* baddeleyite-type HfO2, Y dopant on a Hf site adjacent to a S dopant on an O site, charge state +3, 3-fold coordinated O site, C1 symmetry: PBEsol at r2SCAN's lattice (remark: the structure may be metastable in r2SCAN; may depend on the cell's size and k-points) length of the shortest S–O bond at the defect center 1.652 Å